Zn4Se2STe (Pm), -1.5% biaxial strain in the (010) plane by PBEsol -> orientationally averaged effective hole mass (harmonic average) 0.239 m₀, E_strain 4.321 meV atom⁻¹, mean in-plane stress σ_∥ (positive = tensile) -1.825 GPa
rhombohedral Ta2CSi (R-3m, rhombohedral) by LDA (remark: doubtful: it includes the strain energy of another functional's geometry) -> formation energy from the elements -0.42 eV/atom
rhombohedral PdCo3Si4 (R3, rhombohedral), at 16 GPa by PET-OMat-S (machine-learned potential) -> average volume per atom 10.9 A^3/atom
6H-SiC (P6_3mc, hexagonal) by MACE-MPA-0 (machine-learned potential) -> relative total energy (R3m phase taken as zero) 0.32 meV atom⁻¹